rhombohedral chromium(III) chloride, 2D sheet, 1 layer thick; r2SCAN; magnetization M: 0.75 Bohr magnetons per atom
Ti₃Cr₂N₅ (C2/m, #12); r2SCAN; magnetization M: 0.38 Bohr magnetons per atom